Computed values

Calculations on interstitial He in Ta6Ir2Pt5Sn7 (P1) with DFT (r2SCAN) yield a change in total cell magnetisation on addition of one helium atom of 0.00 μB.
With r²SCAN+rVV10, we obtain for the (0001) surface of Nb6Sn3C4 (P-31m) a specific surface energy of 0.58 J m⁻².
With hybrid DFT (HSE06), we obtain for Ca16PtS15 (Im-3m) a computed band-gap energy (incl. SOC) of 3.60 eV.
With DFT (r2SCAN), we obtain for tetragonal AlRu2Si2 (001) (P4/mmm, #123) a specific surface energy of 2.19 J m⁻².
With r²SCAN+rVV10, we obtain for tetragonal TcMo4As4 (I4/m, #87) a highest magnetic moment on any atom of 0.74 μB, a saturation magnetization of 0.00 T, an abs(P(E_F)) of 0.00 % and an energy of the lowest non-ferromagnetic order relative to the ferromagnetic state of -35 meV per magnetic atom.
With r²SCAN+rVV10, we obtain for cubic Bi6Rh6NiMg4 (111) (Im-3m, #229) (spin-paired calculation) a specific surface energy of 0.98 J m⁻².
Calculations on tetragonal In4GeTe4 (I-4, #82) with r²SCAN+rVV10 yield a density of 5.63 g cm⁻³, a formation energy with respect to competing phases of 20 meV per atom and an E_coh of 3.11 eV per atom.
With r²SCAN+D4, we obtain for trigonal RhZnTe (P-3m1, #164) a bulk elastic modulus of 75 GPa.
Calculations on a neutral N vacancy in Ti3B8O6N8 (P21) (N-rich) with DFT (r2SCAN) yield an energy of formation of 7.51 eV.
Calculations on the (001) surface of NiAg6Al2 (I4/mmm) (no spin) with DFT (r2SCAN) yield a work function of 4.15 eV.
With r²SCAN+rVV10, we obtain for orthorhombic Be3SiPS2Cl3 (Pna2_1, #33) a magnetization M of 0.00 Bohr magnetons per atom.
Calculations on trigonal Sn3Nb2C (P-3m1, #164) with r²SCAN+rVV10 yield a magnetization M of 0.00 Bohr magnetons per atom.
With DFT (r2SCAN), we obtain for RhInBi (Fmmm) a volume of 21.4 Å³/atom.
With DFT (r2SCAN), we obtain for LaYCoAlO6 (Pc) a shear modulus μ of 111 GPa and a modulus of elasticity of 282 GPa.
Calculations on orthorhombic TcTa2B2 (001) (Pmmn, #59) with DFT (r2SCAN) yield a DFT-r2SCAN adsorption energy of atomic nitrogen of -1.65 eV.
Calculations on hexagonal Mg2Y2Si2Te (P6_3/mmc, #194) with r²SCAN+rVV10 yield a volume of 24.8 Å³/atom.
With DFT (r2SCAN), we obtain for orthorhombic Al2Ir3Os2ZrHf2LiSi (Imm2, #44) a computed energy gap of 1.04 eV.
With DFT (r2SCAN), we obtain for triclinic Mn15Ca8SiBP15 (P1, #1) a magnetization M of 0.12 Bohr magnetons per atom.
Calculations on monoclinic Au12Pt46V5 (C2/m, #12) with DFT (LDA) yield a magnetization M of 0.00 Bohr magnetons per atom.
With DFT (r2SCAN), we obtain for tetragonal Ga4ZnCuNbTi (112) (P4/mmm, #123) a work function of 4.56 eV.
Calculations on orthorhombic AlMgCu2LiTe4 (Pnma, #62) with DFT (r2SCAN) yield a density of 4.97 g cm⁻³, a formation energy with respect to competing phases of 47 meV per atom and an E_coh of 3.23 eV per atom.
With DFT (r2SCAN), we obtain for Co3OsIr2 (Amm2) a magnetization M of 0.88 Bohr magnetons per atom.
With DFT (r2SCAN), we obtain for orthorhombic Cu2Fe13Si4 (Cmcm, #63) a density of 7.42 g cm⁻³, an E_coh of 4.73 eV per atom and a total DOS at the Fermi energy of 0.58 per eV per atom.
Calculations on interstitial H (H_i) in tetragonal ordered BeTe0.75Se0.25 (I-42m, #121) with the study of a defect (r²SCAN+rVV10, against HSE06's band edges) yield a ΔH_f of the defect at E_F = E_VBM + E_g/2 in its most favorable growth limit of 1.88 eV.